[DFT-r2SCAN] amorphous form of InGaZnO4, O atom (bonded to 1 In, 1 Ga and 1 Zn; 3.08 Å from the defect) at an O vacancy holding two H (charge 0; as two H on metals; the missing O was bonded to 2 In, 1 Ga and 1 Zn; nearest metals Ga at 2.1 Å, In at 2.2 Å, Zn at 2.3 Å, In at 2.5 Å and Zn at 3.2 Å) (remark: such values missed their lab check; a learned potential made the glass): quadrupole coupling C_Q of ¹⁷O = 5.96 MHz, field-gradient asymmetry η = 0.66